{"compound": "diffusion of the Ti vacancy along the Σ5 (001) twist grain boundary in rock-salt TiN", "method": "RPBE", "remark": "not checked against measurements", "ΔE_seg (reference: same defect in bulk TiN, negative = segregation favored) [eV]": -0.87}